{"formula": "zinc blende AlN with C on 2.08% of the anion sites and O on 2.08% of the anion sites", "case": "stress-free, Al48CN46O cell", "xc": "DFT (LDA)", "remark": "not checked against measurements", "cell length a [angstrom]": 4.347}
{"formula": "GaN(10-10):F,H (one F per top Ga, one H per top N) + 2.0 HF nm⁻²", "case": "0.99 nm² cell", "xc": "r²SCAN+rVV10", "E_VBM − E_vac for the upper half of the slab [eV]": -8.20, "LUMO level of the upper half of the slab relative to vacuum [eV]": -5.26}
{"formula": "reaction HfCpCl3* + H* → HfCpCl2* + HCl* on Si-terminated HfSi(210) (axes b < c < a)", "xc": "rev-vdW-DF2", "remark": "a reactant or product has no intact minimum", "d_TS(Hf-Cl), breaking bond [angstrom]": 4.88, "length of the forming Cl-H bond in the transition state [angstrom]": 1.44, "magnitude of the imaginary frequency at the transition state in the rigid-slab approximation [cm^-1]": 70, "total net Bader charge of the adsorbed species in the TS geometry [e]": -0.27, "ZPE correction to E_a,fwd [eV]": -0.07}
{"formula": "α-cristobalite SiO2(101) surface with a single-silanol density of 4.9 nm⁻²", "case": "reaction O-Si(OEt)3* + O3 → O-Si(OEt)2(OCHMe-OOOH)* (oxidant's insertion; following O-H* + Si(OEt)4 → O-Si(OEt)3* + EtOH; the grafted Si is bonded to one O of the surface), 1.63 nm² cell", "xc": "r²SCAN+rVV10", "remark": "not checked against measurements", "binding energy before reaction (negative if bound) [eV]": -0.35, "reaction energy with the separated reactants as the zero of energy, to the product [eV]": -2.59}